First-principles data

formula; space group; system; method; remark; result
orthorhombic Ba₃ZrTi₂O₉; Amm2; +1% equibiaxial strain in (001), other strain components zero; rigid-ion Morse (force field); doubtful; "E(ε) − E(0) 3.252 meV atom⁻¹; average in-plane stress (tensile positive) 3.806 GPa"
AgSe; I4/m; +1.2% uniaxial strain along [001]; PET-OMAD-S (machine-learned potential); -; "E(ε) − E(0) 1.338 meV atom⁻¹; σ_uniaxial (tensile > 0) 1.520 GPa"
monoclinic GeSi₅; P2/c; (001) in-plane biaxial strain of +3%; BEEF-vdW; -; "E(ε) − E(0) 17.93 meV atom⁻¹; average in-plane stress (tensile positive) 4.438 GPa"
orthorhombic Sr₂Ga₂Bi; Cmmm; +3% equibiaxial strain in (001), other strain components zero; DFT (r2SCAN); doubtful; E(ε) − E(0) 15.43 meV atom⁻¹